Crystal  Symmetry  Theory  Calculated least direct gap [eV]
hexagonal WCr2Ba3O9  P63/mmc, No. 194  r²SCAN  1.82
SrCa(O2)2  P4/mmm  HSE  4.77
tetragonal Ca2SbH  P4/nmm, No. 129  HSE  1.86
As2Cl  C2/m  HSE  1.41